Q: What does LAK + Boltzmann transport with a constant mean free path give for Lu5Sn3 (P63/mcm) (r2SCAN structure) (remark: not checked against measurements)?
A: The orbital contribution to the transverse MR ratio (3-axis avg., B·λ = 100 T·nm) is 3.8 %, the orbital contribution to the transverse MR ratio (3-axis avg., B·λ = 1000 T·nm) is 67 %, the orbital Δρ_∥/ρ_0 averaged over three axes at Bℓ = 100 T·nm is 1.6 % and the orbital Δρ_∥/ρ_0 averaged over three axes at Bℓ = 1000 T·nm is 22 %.